Calculated properties

The band of the symmetric W-O stretch of O bonded to Mo and two W (mixed with the Mo-O stretch of O bonded to Mo and two W; one mode per cell) at the reacting site after the step MoO2Cl2 → MoO2Cl* + Cl* on bare W(110) surface (1.1 nm² cell) was studied in r2SCAN+rVV10 (remark: the product may have lower forms), where its average bond length for the stretching mode equals 2.073 Å, its longitudinal Cartesian force constant between the bonded atoms equals 7.1 eV/Å² and its fraction of the band's vibrational character from the assigned motion equals 69 %.
Within rev-vdW-DF2, the band of the O-H stretch of hydrogen-bonded OH bonded to two Al (the lower in wavenumber of 2 such; one mode per cell) at the reacting site before the step O-SiMe3* + AlMe3 → O-AlMe2* + SiMe4 (earlier: SiMe3(NMe2) binds at O-H and loses NMe2 as HNMe2) on (0001)-oriented α-Al$_{2}$O$_{3}$ with a hydroxylated surface (15.3 bridging OH sites/nm²) (1.4 nm² cell) is found to have an average bond length for the stretching mode of 0.985 Å.
The band of the symmetric C-H stretch of CH3 bonded to Si (3 modes per cell) at the reacting site after the step SiMe3(NMe2) → SiMe3* + NMe2* on clean α-quartz SiO$_{2}$(0001), its surface capped by siloxane (Si-O-Si) bridges (1.4 nm² cell) was studied in DFT (PBEsol) (remark: the product may have lower forms), where its average bond length for the stretching mode equals 1.103 Å.
Within r2SCAN+rVV10, the band of the O-H stretch of weakly hydrogen-bonded OH bonded to Si (one mode per cell) at the reacting site after the step O-H* + Hf(NMe2)4 → O-Hf(NMe2)3* + HNMe2 on 4H-SiC(0001) with 1 ML of OH atop the surface Si atoms (1.0 nm² cell) (remark: an idealized termination; the product may have lower forms) is found to have an average bond length for the stretching mode of 0.968 Å, a longitudinal Cartesian force constant between the bonded atoms of 46.5 eV/Å² and a HB length (H...O) of 2.30 Å.
Within DFT (PBEsol), the band of the Sn-H stretch of SnH bonded to three Si (one mode per cell) at the reacting site before the step H* + H* → H2(g) (at the two atoms of one dimer (Si-H and Sn-H)) on otherwise adsorbate-free Si(001)(2×1) (2.4 nm² cell) is found to have an average bond length for the stretching mode of 1.720 Å.
The band of the C-H stretch of CH3 bonded to N (the highest in wavenumber of 3 such; one mode per cell) at the reacting site after the step SiMe3(NMe2) → SiMe3* + NMe2* on bare hexagonal La2O3(0001) (1.2 nm² cell) was studied in DFT (PBEsol) (remark: the product may have lower forms), where its average bond length for the stretching mode equals 1.111 Å.
The band of the Ti-Cl stretch of Cl bonded to Ti (mixed with the antisymmetric Hf-O stretch of O bonded to three Hf and Ti; antisymmetric Hf-O stretch of OH bonded to two Hf; one mode per cell) at the reacting site after the step O-H* + TiCl4 → O-TiCl3* + HCl on hydroxylated m-HfO$_{2}$($\bar{1}$11) surface (OH coverage: 2.3 nm⁻² terminal, 2.3 nm⁻² bridging) (1.3 nm² cell) was studied in r2SCAN+rVV10 (remark: the product may have lower forms), where its average bond length for the stretching mode equals 2.240 Å and its longitudinal Cartesian force constant between the bonded atoms equals 10.7 eV/Å².
The band of the symmetric Si-Cl stretch of Cl bonded to Si (mixed with the skeletal bend at Si bonded to two Cl, O and Si; the 3rd highest in wavenumber of 3 such; one mode per cell) at the reacting site before the step O-H* + O-Si(SiCl3)Cl2* → (O)2Si(SiCl3)Cl* + HCl (earlier: Si2Cl6 binds at O-H and loses Cl as HCl; SiCl3 = trichlorosilyl) on amorphous InGaZnO$_{4}$ with a surface OH density of 6.9 nm⁻² (1.2 nm² cell) was studied in r2SCAN+rVV10 (remark: one small patch, and a learned potential made the glass), where its average bond length for the stretching mode equals 2.054 Å, its longitudinal Cartesian force constant between the bonded atoms equals 14.1 eV/Å² and its fraction of the band's vibrational character from the assigned motion equals 39 %.
Within DFT (PBEsol), the band of the antisymmetric C-H stretch of CH3 bonded to N (2 modes per cell) at the reacting site after the step NMe2* → NMe* + CH3* (earlier: NMe2 is adsorbed alone) on bare Ru(0001) (1.0 nm² cell) (remark: the product may have lower forms) is found to have an average bond length for the stretching mode of 1.105 Å.
The band of the antisymmetric C-H stretch of CH3 bonded to three Mo (the lower in wavenumber of 2 such; one mode per cell) at the reacting site after the step NMe2* → NMe* + CH3* (earlier: NMe2 is adsorbed alone) on bare Mo(110) surface (1.1 nm² cell) was studied in r2SCAN+rVV10 (remark: the product may have lower forms), where its average bond length for the stretching mode equals 1.121 Å and its longitudinal Cartesian force constant between the bonded atoms equals 23.7 eV/Å².
Within rev-vdW-DF2, the band of the C-H stretch of CH bonded to two C and Ir (the higher in wavenumber of 2 such; 4 modes per cell) at the reacting site after the step RuCp2 → Ru(C5H5)* + C5H5* on bare Ir(111) surface (1.0 nm² cell) (remark: the product may have lower forms) is found to have an average bond length for the stretching mode of 1.092 Å.
The band of the symmetric Si-N stretch of NH bonded to two Si (mixed with the symmetric Si-O stretch of O bonded to C and Si; one mode per cell) at the reacting site after the step N-H* + SiPh(OMe)3 → N-SiPh(OMe)2* + MeOH on β-Si$_{3}$N$_{4}$(0001) surface terminated with 6.0 NH$_{2}$ and 6.0 NH per nm² (1.5 nm² cell) was studied in DFT (PBEsol) (remark: the product may have lower forms), where its average bond length for the stretching mode equals 1.732 Å.